Computed values

- clean TiN(100), C atom (in C9H17HfN2; bonded to 3 H and N; one of 4 alike) of the adsorbed product of the step HfCp(NMe2)3 → Hf(C5H5)(NMe2)2* + NMe2*, at a coverage of 0.86/nm²: r²SCAN ΔSCF on r²SCAN+rVV10 geometries (remark: not checked against measurements; the program warned about the relaxation's electronic state; the product may have lower forms) initial-state part of the C 1s shift (relative to C bonded to 3 H and N in gaseous HfCp(NMe2)3, after adding the adsorbate-free surface's work function) 0.48 eV